Computed values

Task: estimate the mBEEF result for Mg4RuRhIrAu (space group P2/m) (remark: doubtful: it includes the strain energy of another functional's geometry).
Answer: energy relative to the composition-weighted average of Mg4Rh2IrAu and Mg4Ru2IrAu in their R-3m forms 3.029 meV atom⁻¹